DFT results

GaSb, P_Sb center, neutral charge state by r2SCAN => off-centre shift of phosphorus relative to the lattice site 0.00 Å
InN, P_N center, neutral charge state by r2SCAN => off-centre shift of phosphorus relative to the lattice site 0.03 Å
MgO, P_O center, charge state q = 0, spin S = 1/2 by r2SCAN => off-centre shift of phosphorus relative to the lattice site 0.00 Å
beta-Si3N4, P_N center, 6h N site, charge +1, 1 unpaired electron by r2SCAN => off-centre shift of phosphorus relative to the lattice site 0.17 Å
beta-Ga2O3 in C2/m, P on O's site, threefold (two tetrahedral Ga neighbors) O site, charge +1, P relaxed off the site by r2SCAN => off-centre shift of phosphorus relative to the lattice site 0.57 Å
ZnInGaO4 in R3m, P on Zn's site, ordered model, charge +3 by r2SCAN => off-centre shift of phosphorus relative to the lattice site 0.28 Å
GaN, P_Ga center, net charge +2 e by r2SCAN => off-centre shift of phosphorus relative to the lattice site 0.00 Å
c-BN, P_B center, neutral charge state by r2SCAN => off-centre shift of phosphorus relative to the lattice site 0.31 Å